crystal	system	theory	length of the newly formed Rh–Br bond in the first product [angstrom]	MBO(Rh–Br) for the new bond in the first product	Hirshfeld charge of Rh in the first product [e]	distance between the newly bonded H and C atoms in the second product [angstrom]	BO_Mayer(H–C) of the new bond in product 2
the gas-phase protolysis Rh(MeCp)(chd) + HBr → Rh(chd)Br + MeCpH	MeCpH: 1-methylcyclopentadiene, chd: 1,3-cyclohexadiene	ωB97X-D3(BJ)	2.38	0.85	0.29	1.11	0.92